Calculated properties

crystal	case	functional	remark	shortest distance from the molecule's Cl to the surface's Mo [Å]	shortest Mo(molecule)–Mo(surface) distance [Å]	height of the precursor Mo atom above the topmost heavy atom of the undisturbed layer [Å]	net Bader charge on the adsorbed molecule [e]
bare Mo(110) slab	MoCl5 adsorbed on a full inhibitor layer of FC6H4NH2 (bound by FC6H4NH2 → C6H5NF* + ½ H2; 2.6 per nm²), less one molecule per cell,, 1.54 nm² surface unit cell	r2SCAN+rVV10	its electronic state is in doubt	2.44	2.63	-0.8	-1.78